Simulation summary

amorphous InGaZnO4 (cooled at 3 K/ps), O atom (bonded to 1 In and 3 Ga; 3.02 Å from the defect) at an O vacancy (charge +2; the missing O was bonded to 3 In and 1 Zn; nearest metals In at 2.2 Å, In at 2.3 Å, In at 2.6 Å, Zn at 2.7 Å and Ga at 3.1 Å) by HSE06 on r²SCAN geometries (remark: such values missed their lab check; a learned potential made the glass) → ¹⁷O quadrupole coupling constant (C_Q) 2.90 MHz